Computed values

Electrons in Sr2GeN2 in Cmce was studied in r²SCAN+SOC (remark: The undoped crystal's own electrons and holes change the coefficient by 10 μV/K or more up to 10²⁰ per cm³ at 300 K, up to 10²⁰ at 600 K and up to 10²⁰ at 900 K, and the second set's often at heavier doping and lower temperature too. Those values hang on the overlap, and on giving electrons and holes the same relaxation time. r2SCAN can close a real gap. HSE06 gives these bands a gap of 0.01 eV), where its Seebeck coefficient (1e+18 cm⁻³ doping, 900 K) equals -20 uV/K, its Seebeck coefficient (1e+19 cm⁻³ doping, 900 K) equals -23 uV/K, its Seebeck coefficient (1e+20 cm⁻³ doping, 900 K) equals -44 uV/K and its Seebeck coefficient (1e+21 cm⁻³ doping, 900 K) equals -60 uV/K.

N-type conduction in triclinic PbC4NH5S2 in P-1, triclinic was studied in HSE06+SOC, where its Seebeck coefficient (1e+18 cm⁻³ doping, 900 K) equals -742 uV/K, its Seebeck coefficient (1e+19 cm⁻³ doping, 900 K) equals -544 uV/K, its Seebeck coefficient (1e+20 cm⁻³ doping, 900 K) equals -345 uV/K and its Seebeck coefficient (1e+21 cm⁻³ doping, 900 K) equals -141 uV/K.

Within r²SCAN+SOC, holes in CuPt2S4 in P2/m (remark: The undoped crystal's own electrons and holes change the coefficient by 10 μV/K or more up to 10¹⁹ per cm³ at 600 K and up to 10²⁰ at 900 K, and the second set's often at heavier doping and lower temperature too. Those values, of which some even have their sign reversed, hang on the gap, and on giving electrons and holes the same relaxation time. r2SCAN usually makes a gap too narrow. HSE06 gives these bands a gap of 0.98 eV) is found to have a Seebeck coefficient (1e+18 cm⁻³ doping, 900 K) of -83 uV/K, a Seebeck coefficient (1e+19 cm⁻³ doping, 900 K) of -3 uV/K, a Seebeck coefficient (1e+20 cm⁻³ doping, 900 K) of 269 uV/K and a Seebeck coefficient (1e+21 cm⁻³ doping, 900 K) of 142 uV/K.

Within r²SCAN+SOC, p-type transport in tetragonal BeZnSn2As4 in I-4, tetragonal (remark: The undoped crystal's own electrons and holes change the coefficient by 10 μV/K or more up to 10¹⁸ per cm³ at 900 K, and the second set's often at heavier doping and lower temperature too. Those values hang on the gap, and on giving electrons and holes the same relaxation time. r2SCAN usually makes a gap too narrow. HSE06 gives these bands a gap of 1.09 eV) is found to have a Seebeck coefficient (1e+18 cm⁻³ doping, 900 K) of 363 uV/K, a Seebeck coefficient (1e+19 cm⁻³ doping, 900 K) of 417 uV/K, a Seebeck coefficient (1e+20 cm⁻³ doping, 900 K) of 237 uV/K and a Seebeck coefficient (1e+21 cm⁻³ doping, 900 K) of 103 uV/K.

N-type conduction in monoclinic SrCaLaSbO6 in Pc, monoclinic was studied in HSE06+SOC, where its Seebeck coefficient (1e+18 cm⁻³ doping, 900 K) equals -558 uV/K, its Seebeck coefficient (1e+19 cm⁻³ doping, 900 K) equals -362 uV/K, its Seebeck coefficient (1e+20 cm⁻³ doping, 900 K) equals -180 uV/K and its Seebeck coefficient (1e+21 cm⁻³ doping, 900 K) equals -78 uV/K.

P-type transport in tetragonal InAlSb2 in I-42d, tetragonal was studied in HSE06+SOC, where its Seebeck coefficient (1e+18 cm⁻³ doping, 900 K) equals 575 uV/K, its Seebeck coefficient (1e+19 cm⁻³ doping, 900 K) equals 380 uV/K, its Seebeck coefficient (1e+20 cm⁻³ doping, 900 K) equals 197 uV/K and its Seebeck coefficient (1e+21 cm⁻³ doping, 900 K) equals 78 uV/K.

N-type conduction in monoclinic In2Ti2O7 in C2/m, monoclinic was studied in r²SCAN+SOC, where its Seebeck coefficient (1e+18 cm⁻³ doping, 900 K) equals -798 uV/K, its Seebeck coefficient (1e+19 cm⁻³ doping, 900 K) equals -600 uV/K, its Seebeck coefficient (1e+20 cm⁻³ doping, 900 K) equals -402 uV/K and its Seebeck coefficient (1e+21 cm⁻³ doping, 900 K) equals -205 uV/K.

N-type conduction in tetragonal CuAl3P2Se2 in P-4m2, tetragonal was studied in r²SCAN+SOC (remark: The undoped crystal's own electrons and holes change the coefficient by 10 μV/K or more up to 10¹⁸ per cm³ at 900 K, and the second set's often at heavier doping and lower temperature too. Those values hang on the gap, and on giving electrons and holes the same relaxation time. r2SCAN usually makes a gap too narrow. HSE06 gives these bands a gap of 1.87 eV), where its Seebeck coefficient (1e+18 cm⁻³ doping, 900 K) equals -610 uV/K, its Seebeck coefficient (1e+19 cm⁻³ doping, 900 K) equals -428 uV/K, its Seebeck coefficient (1e+20 cm⁻³ doping, 900 K) equals -236 uV/K and its Seebeck coefficient (1e+21 cm⁻³ doping, 900 K) equals -86 uV/K.

N-type conduction in orthorhombic SrLaAuO3 in Cmcm, orthorhombic was studied in HSE06+SOC, where its Seebeck coefficient (1e+18 cm⁻³ doping, 900 K) equals -678 uV/K, its Seebeck coefficient (1e+19 cm⁻³ doping, 900 K) equals -479 uV/K, its Seebeck coefficient (1e+20 cm⁻³ doping, 900 K) equals -281 uV/K and its Seebeck coefficient (1e+21 cm⁻³ doping, 900 K) equals -89 uV/K.

Within r²SCAN+SOC, p-type transport in alpha-GaF3 (remark: The holes are so heavy that they may hop rather than move in bands, which the calculation assumes) is found to have a Seebeck coefficient (1e+18 cm⁻³ doping, 900 K) of 940 uV/K, a Seebeck coefficient (1e+19 cm⁻³ doping, 900 K) of 742 uV/K, a Seebeck coefficient (1e+20 cm⁻³ doping, 900 K) of 544 uV/K and a Seebeck coefficient (1e+21 cm⁻³ doping, 900 K) of 345 uV/K.

Within r²SCAN+SOC, p-type transport in tetragonal CuHg2AlS4 in I-4, tetragonal (remark: The undoped crystal's own electrons and holes change the coefficient by 10 μV/K or more up to 10¹⁹ per cm³ at 600 K and up to 10²⁰ at 900 K, and the second set's often at heavier doping and lower temperature too. Those values, of which some even have their sign reversed, hang on the gap, and on giving electrons and holes the same relaxation time. r2SCAN usually makes a gap too narrow. HSE06 gives these bands a gap of 1.33 eV) is found to have a Seebeck coefficient (1e+18 cm⁻³ doping, 900 K) of -201 uV/K, a Seebeck coefficient (1e+19 cm⁻³ doping, 900 K) of 81 uV/K, a Seebeck coefficient (1e+20 cm⁻³ doping, 900 K) of 384 uV/K and a Seebeck coefficient (1e+21 cm⁻³ doping, 900 K) of 206 uV/K.

P-type transport in monoclinic BiInS in C2/m, monoclinic was studied in r²SCAN+SOC (remark: The undoped crystal's own electrons and holes change the coefficient by 10 μV/K or more up to 10¹⁹ per cm³ at 600 K and up to 10¹⁹ at 900 K, and the second set's often at heavier doping and lower temperature too. Those values hang on the gap, and on giving electrons and holes the same relaxation time. r2SCAN usually makes a gap too narrow. HSE06 gives these bands a gap of 0.41 eV), where its Seebeck coefficient (1e+18 cm⁻³ doping, 900 K) equals 4 uV/K, its Seebeck coefficient (1e+19 cm⁻³ doping, 900 K) equals 159 uV/K, its Seebeck coefficient (1e+20 cm⁻³ doping, 900 K) equals 214 uV/K and its Seebeck coefficient (1e+21 cm⁻³ doping, 900 K) equals 51 uV/K.